hexagonal Mg(0001)/cubic CoSi(111) interface by r2SCAN+rVV10 → separation work 2.55 J m-2, minimum atom–atom distance between film and substrate 2.52 Å, Φ(Mg) − Φ(CoSi) -1.24 eV
β-(Al0.25Ga0.75)2O3/β-Al0.25In0.25Ga1.5O3 heterojunction (substrate: β-(Al0.25Ga0.75)2O3(010)) by a dielectric-dependent hybrid + SOC → ΔE_c (β-Al0.25In0.25Ga1.5O3 relative to β-(Al0.25Ga0.75)2O3) -0.522 eV, calculated E_g(β-(Al0.25Ga0.75)2O3) 5.583 eV, calculated E_g(β-Al0.25In0.25Ga1.5O3) 5.059 eV
B1 HoS(100) on top of orthorhombic Sb2S3(100) by r2SCAN+rVV10 with HSE06 band edges (remark: this method failed a lab check: a barrier's change between two metals on one substrate; 4f levels left out) → E_c − E_F at the interface 0.14 eV, E_F − E_v at the interface 1.65 eV
Sr5Si3 on ZnSe(110) by r2SCAN with HSE06 band edges (remark: this method failed its lab check) → E_c − E_F at the interface 0.66 eV, E_F − E_v at the interface 1.63 eV
Pb3W/a-ZrO2 interface by r2SCAN (remark: a learned potential made the glass) → metal work function after separation from the dielectric 3.852 eV, work of separation W_sep without relaxation 0.354 J m-2
ZrIr3/GaSb(001) by r2SCAN with HSE06 band edges (remark: this method failed its lab check) → E_c − E_F at the interface 0.51 eV, E_F − E_v at the interface 0.03 eV
a-SiTiO4/4H-SiC by dielectric-dependent PBE0 (remark: a learned potential made the glass) → calculated E_g,ins 6.579 eV
film of cubic Cs2SnCl6(110) on monoclinic Lu2WO6(001) by r2SCAN+rVV10 with HSE06 band edges → ΔE_v (Cs2SnCl6 relative to Lu2WO6) -1.11 eV, ΔE_c (Cs2SnCl6 relative to Lu2WO6) -1.94 eV